Simulation summary

Within PBE+D3(BJ), a two-dimensional crystal of W3S5Te (Cm) (2 layers thick) is found to have a hole conductivity effective mass (directional harmonic mean) of 1.469 m_e.

A Hf atom occupying a Ti lattice site (next to 2 C and 4 N) in Ti5C2N3 (I4/mmm) (10% Hf doping) was studied in r²SCAN, where its near-Fermi-level density of states (DOS, window half-width ≈ 0.4 eV) equals 0.315 states/eV per atom.

The (001) facet of GaCsS2-mC16 (11.0 Å thin film) was studied in HSE06@PBE, where its calculated smallest direct gap equals 3.676 eV.

A Ge atom occupying an Al lattice site in AlCuNi (P3m1) (25% Ge doping) was studied in rev-vdW-DF2, where its near-Fermi-level density of states (DOS, window half-width ≈ 0.4 eV) equals 0.568 states/eV per atom.

The (11-20) facet of GaInNSb (R3m) (3.9 Å thin film) was studied in vdW-DF-C09, where its E_vac − E_CBM equals 3.43 eV.

PbCsBrCl2 perovskite (P4/mmm) was studied in LDA, where its hole conductivity effective mass (directional harmonic mean) equals 0.130 m_e, its arithmetic mean of the Voigt and Reuss shear moduli equals 10.11 GPa, its E_VRH equals 27.08 GPa, its maximum zone-centre phonon frequency ω_max of the modelled cell equals 152.8 cm-1 and its isotropic Poisson ratio (VRH) equals 0.340.

Within PET-OMat-S (machine-learned potential), a neutral vacancy on the W sublattice in a sheet of tungsten disulfide (WS2) (36-atom cell, W-rich growth conditions) is found to have a formation energy of 5.78 eV.

A neutral vacancy on the Cr sublattice (site 2 of 2) in Cr3Na3GeO8 (P2/m) (calculated in a cell of 30 atoms) was studied in PBEsol, where its average nearest-neighbor outward relaxation at the defect site equals 0.179 Å and its largest host-atom relaxation distance equals 0.233 Å.